First-principles data

We ran HSE06 on r²SCAN geometries on an O atom (bonded to 3 Ga at 1.83 to 1.94 Å) in Ga2O3 in the amorphous state (defect-free, quenched sample 3) (remark: such values missed their lab check; a learned potential made the glass) and found that its quadrupole coupling C_Q of ¹⁷O is 6.48 MHz.
We ran r²SCAN+rVV10 on the removal of one surface atom as AlBr3(g) on hydroxylated α-Al2O3(0001) with 15.3 bridge-bonded OH per nm², in which 5.1 OH per nm² have been substituted by Br (1.37 nm² cell) (remark: not checked against measurements; a rebuilt layer, which a real surface needn't reach; an upper bound) and found that its removal energy (at the easiest site found, with any ligands taken from the surface) is 3.26 eV.
We ran RPBE//rev-vdW-DF2 on the step from cyclo[C(CH2CH3)CHCH(O)CHCH]* and O* (initial state) to cyclo[C(CHCH3)CHCH(O)CHCH]* and OH* (final state) on the Ru(10-11) facet (remark: not checked against measurements) and found that its reaction energy (each species adsorbed separately) is 0.23 eV.
We ran ωB97X-D3(BJ) on gaseous Ti(NMe2)2(OH) (name: bis(dimethylamido)(hydroxo)titanium) and found that its zero-point energy is 4.799 eV.